At the r²SCAN+rVV10 level, orthorhombic Rb$_{2}$AuCl in No. 63 shows a number of electrons in occupied 4p states per Rb atom of 6.0, a centroid of the occupied Rb 4p PDOS (E$_{VBM}$ = 0) of -11.75 eV, a number of electrons in occupied 5d states per Au atom of 9.9, a centroid of the occupied Au 5d PDOS (E$_{VBM}$ = 0) of -3.05 eV, a number of electrons in occupied 3p states per Cl atom of 5.8 and a centroid of the occupied Cl 3p PDOS (E$_{VBM}$ = 0) of -3.94 eV.
According to DFT-r2SCAN, tetragonal HfTaFe$_{2}$ in No. 123 has a number of electrons in occupied 5d states per Hf atom of 3.2, a normalized first moment of the occupied Hf 5d projected density of states about E$_{F}$ of -2.68 eV, a number of electrons in occupied 5d states per Ta atom of 4.0, a normalized first moment of the occupied Ta 5d projected density of states about E$_{F}$ of -2.69 eV, a number of electrons in occupied 3d states per Fe atom of 6.9 and a normalized first moment of the occupied Fe 3d projected density of states about E$_{F}$ of -2.01 eV.
At the DFT-r2SCAN level, tetragonal La$_{5}$Pt$_{2}$Sn in No. 140 shows a number of electrons in occupied 5s states per Sn atom of 1.4, a normalized first moment of the occupied Sn 5s projected density of states about E$_{F}$ of -7.15 eV, a number of electrons in occupied 5p states per Sn atom of 3.0 and a normalized first moment of the occupied Sn 5p projected density of states about E$_{F}$ of -1.74 eV.
At the DFT-r2SCAN level, monoclinic Ti$_{5}$Ta$_{2}$Mo$_{5}$ in No. 12 shows a number of electrons in occupied 3d states per Ti atom of 2.8, a normalized first moment of the occupied Ti 3d projected density of states about E$_{F}$ of -1.41 eV, a number of electrons in occupied 5d states per Ta atom of 4.1, a normalized first moment of the occupied Ta 5d projected density of states about E$_{F}$ of -1.77 eV, a number of electrons in occupied 4d states per Mo atom of 5.4 and a normalized first moment of the occupied Mo 4d projected density of states about E$_{F}$ of -1.99 eV.
According to DFT-r2SCAN, monoclinic Rb$_{2}$HgF$_{5}$ in No. 15 has a number of electrons in occupied 4p states per Rb atom of 6.0, a centroid of the occupied Rb 4p PDOS (E$_{VBM}$ = 0) of -8.27 eV, a number of electrons in occupied 5d states per Hg atom of 9.5, a centroid of the occupied Hg 5d PDOS (E$_{VBM}$ = 0) of -5.27 eV, a number of electrons in occupied 2p states per F atom of 5.7 and a centroid of the occupied F 2p PDOS (E$_{VBM}$ = 0) of -2.48 eV.
At the r²SCAN+rVV10 level, triclinic C$_{14}$H$_{16}$N$_{4}$S$_{2}$Si in No. 2 shows a number of electrons in occupied 2p states per N atom of 3.4, a centroid of the occupied N 2p PDOS (E$_{VBM}$ = 0) of -6.58 eV, a number of electrons in occupied 1s states per H atom of 0.7, a centroid of the occupied H 1s PDOS (E$_{VBM}$ = 0) of -6.50 eV, a number of electrons in occupied 3p states per Si atom of 1.6 and a centroid of the occupied Si 3p PDOS (E$_{VBM}$ = 0) of -5.51 eV.
At the r²SCAN+rVV10 level, monoclinic InAlI$_{4}$ in No. 11 shows a number of electrons in occupied 5s states per In atom of 2.0, a centroid of the occupied In 5s PDOS (E$_{VBM}$ = 0) of -2.60 eV, a number of electrons in occupied 5p states per In atom of 0.9, a number of electrons in occupied 3p states per Al atom of 1.7, a number of electrons in occupied 5p states per I atom of 5.2 and a centroid of the occupied I 5p PDOS (E$_{VBM}$ = 0) of -1.94 eV.
According to r²SCAN+rVV10, K3Ac2PuS6 in C2/m has a number of electrons in occupied 5f states per Pu atom of 5.3, a centroid of the occupied Pu 5f PDOS (E$_{VBM}$ = 0) of -0.53 eV, a number of electrons in occupied 3p states per S atom of 4.8 and a centroid of the occupied S 3p PDOS (E$_{VBM}$ = 0) of -2.38 eV.
According to r²SCAN+rVV10, monoclinic C$_{16}$H$_{11}$NOS in No. 9 has a number of electrons in occupied 2p states per N atom of 3.6, a centroid of the occupied N 2p PDOS (E$_{VBM}$ = 0) of -3.57 eV, a number of electrons in occupied 3p states per S atom of 3.9 and a centroid of the occupied S 3p PDOS (E$_{VBM}$ = 0) of -2.69 eV.
At the DFT-r2SCAN level, monoclinic Sc$_{6}$AuIn$_{3}$ in No. 11 shows a number of electrons in occupied 5p states per In atom of 2.6 and a normalized first moment of the occupied In 5p projected density of states about E$_{F}$ of -2.28 eV.
According to DFT-r2SCAN, tetragonal AlTiTaO$_{6}$ in No. 102 has a number of electrons in occupied 2p states per O atom of 5.0 and a centroid of the occupied O 2p PDOS (E$_{VBM}$ = 0) of -2.96 eV.
At the DFT-r2SCAN level, orthorhombic ScV$_{6}$Ga$_{6}$ in No. 71 shows a number of electrons in occupied 4p states per Ga atom of 2.3 and a normalized first moment of the occupied Ga 4p projected density of states about E$_{F}$ of -2.57 eV.
At the DFT-r2SCAN level, orthorhombic YMgCo in No. 63 shows a number of electrons in occupied 4d states per Y atom of 2.3, a normalized first moment of the occupied Y 4d projected density of states about E$_{F}$ of -1.84 eV, a number of electrons in occupied 3d states per Co atom of 7.9 and a normalized first moment of the occupied Co 3d projected density of states about E$_{F}$ of -2.20 eV.
According to DFT-r2SCAN, tetragonal Zr$_{4}$GaGe in No. 97 has a number of electrons in occupied 4d states per Zr atom of 3.0, a normalized first moment of the occupied Zr 4d projected density of states about E$_{F}$ of -1.21 eV, a number of electrons in occupied 4s states per Ga atom of 1.1, a normalized first moment of the occupied Ga 4s projected density of states about E$_{F}$ of -6.29 eV, a number of electrons in occupied 4p states per Ga atom of 2.4 and a normalized first moment of the occupied Ga 4p projected density of states about E$_{F}$ of -2.10 eV.
According to DFT-r2SCAN, cubic Ni$_{6}$Ge$_{2}$H in No. 225 has a number of electrons in occupied 1s states per H atom of 1.2 and a normalized first moment of the occupied H 1s projected density of states about E$_{F}$ of -8.53 eV.
At the DFT-r2SCAN level, trigonal Cs$_{4}$BaP$_{6}$O$_{18}$ in No. 159 shows a number of electrons in occupied 2p states per O atom of 5.0 and a centroid of the occupied O 2p PDOS (E$_{VBM}$ = 0) of -2.40 eV.